[ωB97X-D3(BJ)] reactant complex of the gas-phase ligand exchange Ni(acac)2 + SiH3N(CH3)2 → Ni(N(CH3)2)(acac) + SiH3OC(CH3)(CHC(CH3)(O)), triplet; acac: acetylacetonate (remark: a ground state's spin is unsure): relative entropy at 298 K and 1 bar (vs. separated reactants) = -199.5 J/(mol K)
[ωB97X-D3(BJ)] product complex of the gas-phase protolysis RuOF4 + (CH3)3CNH2 → RuO((CH3)3CNH)F3 + HF, singlet state: relative entropy at 298 K and 1 bar (vs. separated reactants) = -153.5 J/(mol K), F–H distance for the extra bond between the two reactants = 1.94 Å, F-H MBO (additional reactant–reactant bond) = 0.12, O–N distance for the extra bond between the two reactants = 2.80 Å, O-N MBO (additional reactant–reactant bond) = 0.19, net Hirshfeld charge on the first reactant moiety = -0.25 e
[ωB97X-D3(BJ)] product complex of the gas-phase oxygen transfer MoBr4 + N2O → MoOBr4 + N2, 2S+1 = 3: relative entropy at 298 K and 1 bar (vs. separated reactants) = -113.5 J/(mol K), net Hirshfeld charge on the first reactant moiety = 0.21 e, α minus β electron population on the first reactant's atoms = 2.04
[ωB97X-D3(BJ)] post-reaction complex of the ligand exchange NbHF₄ + SiH₄ → NbH₂F₃ + SiH₃F in the gas phase, singlet state: relative entropy at 298 K and 1 bar (vs. separated reactants) = -113.5 J/(mol K), net Hirshfeld charge on the first reactant moiety = -0.14 e
[ωB97X-D3(BJ)] product complex of the gas-phase reaction Ta(N(CH3)2)5 + SiH3OH → Ta(N(CH3)2)4(OSiH3) + HN(CH3)2, singlet; second reactant: a molecular model of a lone silanol, in its smallest model; surface modeled: silica: relative entropy at 298 K and 1 bar (vs. separated reactants) = -188.9 J/(mol K), net Hirshfeld charge on the first reactant moiety = 0.19 e
[ωB97X-D3(BJ)] intermediate of the gas-phase ligand exchange Sc(acac)3 + BH3 → ScH(acac)2 + BH2OC(CH3)(CHC(CH3)(O)), singlet, with both the old and the new bonds; acac: acetylacetonate: relative entropy at 298 K and 1 bar (vs. separated reactants) = -157.6 J/(mol K), Sc–B distance for the extra bond between the two reactants = 2.80 Å, Sc-B MBO (additional reactant–reactant bond) = 0.14, net Hirshfeld charge on the first reactant moiety = 0.29 e
[ωB97X-D3(BJ)] the reactant complex of the gas-phase insertion CoCl2 + SiCl2 → Co(SiCl3)Cl, quartet: relative entropy at 298 K and 1 bar (vs. separated reactants) = -163.5 J/(mol K), Co–Cl distance for the extra bond between the two reactants = 2.39 Å, Co-Cl MBO (additional reactant–reactant bond) = 0.45, net Hirshfeld charge on the first reactant moiety = -0.06 e, α minus β electron population on the first reactant's atoms = 2.86
[ωB97X-D3(BJ)] the reactant complex of the gas-phase ligand exchange WBr5 + Al(C2H5)3 → W(C2H5)Br4 + Al(C2H5)2Br, doublet: relative entropy at 298 K and 1 bar (vs. separated reactants) = -191.0 J/(mol K), net Hirshfeld charge on the first reactant moiety = 0.32 e, α minus β electron population on the first reactant's atoms = 0.99
[ωB97X-D3(BJ)] intermediate in the gas-phase ligand-exchange reaction Pt(CH₂CHCH₂)₂ + Si₂H₆ → PtH(CH₂CHCH₂) + CH₂CHCH₂SiH₂SiH₃, spin singlet, Pt-C retained and Pt-H formed, other reacting bonds absent: relative entropy at 298 K and 1 bar (vs. separated reactants) = -151.9 J/(mol K), Pt–Si distance for the extra bond between the two reactants = 2.33 Å, Pt-Si MBO (additional reactant–reactant bond) = 0.83, net Hirshfeld charge on the first reactant moiety = 0.22 e
[ωB97X-D3(BJ)] reactant complex of the gas-phase oxidative addition MoHCp(CO)2 + Si2H6 → MoH(SiH3)2Cp(CO)2, singlet state: relative entropy at 298 K and 1 bar (vs. separated reactants) = -169.7 J/(mol K), Mo–H distance for the extra bond between the two reactants = 1.72 Å, Mo-H MBO (additional reactant–reactant bond) = 0.53, C–H distance for the extra bond between the two reactants = 1.91 Å, C-H MBO (additional reactant–reactant bond) = 0.14, H–Si distance for the extra bond between the two reactants = 1.91 Å
[ωB97X-D3(BJ)] reactant complex (RC) for the ligand-exchange reaction GaH(C₂H₅)₂ + BH₃ → GaH₂(C₂H₅) + BH₂CH₂CH₃ in the gas phase, singlet state: relative entropy at 298 K and 1 bar (vs. separated reactants) = -160.7 J/(mol K), Ga–B distance for the extra bond between the two reactants = 2.22 Å, Ga-B MBO (additional reactant–reactant bond) = 0.35, H–B distance for the extra bond between the two reactants = 1.28 Å, H-B MBO (additional reactant–reactant bond) = 0.54, net Hirshfeld charge on the first reactant moiety = 0.25 e
[ωB97X-D3(BJ)] reactant complex of the gas-phase ligand exchange SiH(CH3)2(N(CH3)2) + BH3 → SiH2(CH3)(N(CH3)2) + BH2CH3, singlet state: relative entropy at 298 K and 1 bar (vs. separated reactants) = -173.8 J/(mol K), N–B distance for the extra bond between the two reactants = 1.64 Å, N-B MBO (additional reactant–reactant bond) = 0.69, net Hirshfeld charge on the first reactant moiety = 0.39 e